DFT results

## LiTaRhTl (F-43m)
r2SCAN meta-GGA results
atomic volume: 16 Å³ per atom

## IrPd3Ni (Cm)
DFT-LDA results
magnetization M: 0.0 μB/atom

## Bi2SSe2 (No. 160)
sX-LDA results
CBM effective mass: 0.17 m₀

## Al8NbTi3 (No. 8)
revTPSS results
density of states N(E) averaged over approximately EF ± 0.4 eV: 0.443 states/eV per atom

## As3Cu4La4P (No. 44), at 6 GPa
mTASK results
density of states N(E) averaged over approximately EF ± 0.4 eV: 0.516 states/eV per atom

## Cu2Ir3Ni (No. 99)
PET-OMat-S (machine-learned potential) results
VRH shear modulus G: 106.9 GPa
Young's modulus E in the Hill approximation: 277.1 GPa
elastic constant C11: 401.0 GPa
elastic constant C12: 140.6 GPa
elastic constant C13: 181.3 GPa
elastic constant C33: 257.3 GPa

## Cl2I2MgTl2 (No. 139), at 1.5 GPa
r2SCAN meta-GGA results
calculated minimum direct band gap: 3.526 eV

## MgO4Ti2 (No. 63), -1.5% biaxial strain in the (001) plane
PET-OMAD-S (machine-learned potential) results
strain-induced change in total energy: 5.208 meV per atom
⟨σ∥⟩ (tension positive): -5.792 GPa

## As2Ba2Ca (No. 72)
PET-OMAD-S (machine-learned potential) results
heat of formation: -1.1 eV atom⁻¹

## Rb2Sb2Si (No. 72), -0.5% biaxial strain in the (010) plane
GGA-PBEsol results
atomic volume: 38 Å³ per atom

## Ca2Pt2In (Immm)
r2SCAN meta-GGA results
ρ_calc: 8.621 g/cm^3
average nearest-neighbour interatomic distance: 2.844 Å
lattice constant a: 4.439 Å
lattice constant b: 5.840 Å
c: 8.694 Å
average distance from the In site to its 4 nearest neighbors: 2.720 Å

## Mg2Zn2S3Se (Cmm2)
GGA-PBEsol results
atomic volume: 22 Å³ per atom

## Ca5MgSe6 (No. 189)
r2SCAN meta-GGA results
calculated band-gap energy: 2.9 eV

## SO2Cl2 (sulfuryl chloride) (No. 43), at 4 GPa
HSE06+D3 results
remark: doubtful
orientationally averaged effective hole mass (harmonic average): 4.252 m₀

## O4Te3U4 (No. 139), +4.5% uniaxial strain along [001], other dimensions held
optPBE-vdW results
remark: doubtful
density of states N(E) averaged over approximately EF ± 0.4 eV: 1.721 states/eV per atom
spin polarization near the Fermi level: 96.49 %

## CaO6Pd2Sr (No. 38)
DFT-LDA results
calculated band-gap energy: 0.5 eV

## GeRu3 (No. 225)
LDA (VWN) results
density of states N(E) averaged over approximately EF ± 0.2 eV: 1.593 states/eV per atom
mean Fermi velocity ⟨vF⟩: 2.068 10⁵ m/s
spin polarization near the Fermi level: 7.16 %
largest atomic spin magnetic moment: 0.602 Bohr magnetons

## ordered SrTe0.8Se0.2 (No. 12)
MACE-MPA-0 (machine-learned potential) results
VRH shear modulus G: 21.83 GPa
Young's modulus E in the Hill approximation: 54.11 GPa
Poisson's ratio (Voigt–Reuss–Hill average): 0.239
longitudinal wave velocity of the polycrystalline aggregate: 3.695 km/s
transverse sound velocity vt of the polycrystalline aggregate: 2.163 km/s
elastic-constant Debye temperature TD: 215.1 K

## LaNiSn2 (No. 63), +1.6% biaxial strain in the (001) plane, other dimensions held
PET-OMat-S (machine-learned potential) results
strain-induced change in total energy: 6.073 meV per atom
⟨σ∥⟩ (tension positive): 2.466 GPa

## SiSe2 (silicon diselenide) (No. 227)
DFT-LDA results
density of states N(E) averaged over approximately EF ± 0.2 eV: 0.867 states/eV per atom

## BGaN2 (No. 156)
PET-MAD-S 1.6 (machine-learned potential) results
atomic volume: 9 Å³ per atom

## Ag3AlNi3Ru (No. 160)
SevenNet-0 (machine-learned potential) results
elastic constant C11: 195.8 GPa
elastic constant C12: 120.1 GPa
elastic constant C13: 103.5 GPa
elastic constant C33: 228.7 GPa
elastic constant C44: 16.60 GPa

## Ge2Ir3Pd (No. 187)
r2SCAN meta-GGA results
heat of formation: 0.0 eV atom⁻¹

## MnPd2Zn (No. 225)
GGA-PBEsol results
ρ_calc: 9.869 g/cm^3
average nearest-neighbour interatomic distance: 2.631 Å
lattice constant a: 6.075 Å
average distance from the Zn site to its 8 nearest neighbors: 2.631 Å